DFT results

According to HSE06, a zinc atom occupying a gallium lattice site in beta-Ga2O3 (charge 0, spin 1/2, on the Ga site with 4 O at a mean 1.84 Å, about Cs symmetry, nucleus: Ga with 6 O at 1.92 to 2.08 Å, 2.05 Å from the atom with the most spin, mean of 2 alike) (remark: the isotropic part lacks core polarization) has a principal value of A(⁶⁹Ga) closest to zero of -50.2 MHz, an intermediate-magnitude principal value of the ⁶⁹Ga hyperfine tensor of -51.1 MHz and a ⁶⁹Ga principal hyperfine coupling constant (largest in magnitude) of -52.5 MHz.
According to HSE06, an iron atom occupying a gallium lattice site paired with a nitrogen vacancy defect in wurtzite GaN (charge +1, spin 5/2, about Cs symmetry, nucleus: Ga with 3 N at 1.92 Å, 3.23 Å from the atom with the most spin) (remark: the isotropic part lacks core polarization) has a principal value of A(⁶⁹Ga) closest to zero of 9.01 MHz, an intermediate-magnitude principal value of the ⁶⁹Ga hyperfine tensor of 9.47 MHz and a ⁶⁹Ga principal hyperfine coupling constant (largest in magnitude) of 14.4 MHz.
According to HSE06, hydrogen in an interstitial position paired with an oxygen interstitial in InGaZnO4 [P2/m] (Ga and Zn ordered in rows, charge 0, spin 1/2, about C1 symmetry, nucleus: Ga with 4 O at 1.82 to 1.86 Å, 1.82 Å from the atom with the most spin) (remark: this charge is never the stable one; the isotropic part lacks core polarization) has a principal value of A(⁶⁹Ga) closest to zero of -67.1 MHz, an intermediate-magnitude principal value of the ⁶⁹Ga hyperfine tensor of -75.2 MHz and a ⁶⁹Ga principal hyperfine coupling constant (largest in magnitude) of -75.7 MHz.